Calculated properties

Formula & Space group & Case & Theory & Remark & Result \\
\hline
CoNb & P63/mmc, no. 194 & (10-10) surface, 8.6-Å-thick slab & BEEF-vdW & doubtful: it includes the strain energy of another functional's geometry & γ_surf 2.72 J/m2 \\
AgTe6Ti3 & R-3, no. 148 & - & PET-OMat-S (machine-learned potential) & doubtful: it relaxed to a cell whose proportions differ from the given one's by over 8% & atomic volume 27.9 Å3/atom \\
Zr2V3Mn & R-3m & Nb substituting for Zr, 1 in 8 & HSE06 & - & electronic DOS in a window of about ±0.4 eV centered on the Fermi energy 0.777 states/eV per atom \\
MgScSe2 & R3m & S substituting for Se (site 1 of 2), 1 in 14 & HSE06 & - & substitutional energy -0.35 eV \\
BeMgSe2 & P3m1, no. 156 & (11-20) surface, 9.7-Å-thick slab & PBE0@PBE & - & computed minimum direct band gap 4.626 eV \\
Sc2O2ClBr & Pmm2 & sheet, 3 layers & rVV10 & - & electron band mass 1.20 m_0 \\
Mn8Nb3W & P3m1, no. 156 & neutral manganese vacancy (site 3 of 4), 36-atom supercell, referenced to the pure elements & r2SCAN+rVV10 & - & ΔEf 2.11 eV \\
PbSn2SSe2 & I4/mmm & - & r²SCAN & doubtful: it includes the strain energy of another functional's geometry & E_form -0.49 eV/atom \\
Al4CoCuNi2 & P4mm, no. 99 & neutral aluminum-on-cobalt antisite, 32-atom supercell, referenced to the pure elements & PET-OMat-S (machine-learned potential) & - & ΔEf 1.82 eV \\
Ag2GeHgSe3Te & Cm, no. 8 & (010) surface, 12.6-Å-thick slab & LDA & doubtful: it includes the strain energy of another functional's geometry & γ_surf 0.44 J/m2 \\
Ag2Al2SSe3 & C2, no. 5 & (100) surface, 5.4-Å-thick slab & HSE06 & - & computed minimum direct band gap 2.571 eV \\
TiRh5 & Cmmm & (100) surface, 3.8 Å film & HSE06 & doubtful: it includes the strain energy of another functional's geometry & γ_surf 2.66 J/m2 \\
Bi2RuZr6 & P31m, no. 157 & niobium-on-zirconium substitution (14-fold site), 1-in-18 replacement & r2SCAN+SOC & doubtful: it includes the strain energy of another functional's geometry & substitutional energy 0.57 eV \\
Al3GaIn3N7 & Cm, no. 8 & - & mBJ & doubtful & hole effective mass (harmonic mean over directions) 0.977 m_0 \\
C4NTi2Zr3 & Imm2, no. 44 & - & PET-OMat-S (machine-learned potential) & - & transverse elastic wave velocity in the polycrystal 5.058 km/s; θD from elastic constants 730.7 K \\
PtS2 (platinum disulfide) & Pbca, no. 61 & - & sX-LDA & - & computed minimum direct band gap 2.126 eV \\
Al3CoCu2Hf2Zr & Amm2, no. 38 & (010) surface, 16.7-Å-thick slab & HSE06 & doubtful: it includes the strain energy of another functional's geometry & γ_surf 2.05 J/m2 \\
NbWMo2 & F-43m & - & r²SCAN & - & atomic volume 16.2 Å3/atom \\
rocksaline MgMoN2 & - & lutetium-on-magnesium substitution, 1-in-8 replacement & r2SCAN+D3(BJ) & - & computed max. energy gap near EF 0.685 eV; computed energy gap between occupied and unoccupied states 0.000 eV \\
AgAlHg2Se4 & I-42m, no. 121 & - & r²SCAN & - & lattice parameter a 6.095 Å; c 11.63 Å \\
Ga3Ir2RhZr3 & P-62m, no. 189 & - & PBEsol & - & atomic volume 16.7 Å3/atom \\
CaPt2 & P63/mmc, no. 194 & - & HSE06 & doubtful: it includes the strain energy of another functional's geometry & E_form -0.95 eV/atom \\
MoP3TaW & R3, no. 146 & - & HSE06 & - & electronic DOS in a window of about ±0.4 eV centered on the Fermi energy 0.380 states/eV per atom \\
Ca4Sr3 & I4/mmm, no. 139 & neutral calcium vacancy (next to 8 Ca and 6 Sr), Ca-rich environment, 35 atoms per supercell & r²SCAN & - & ΔEf 0.81 eV \\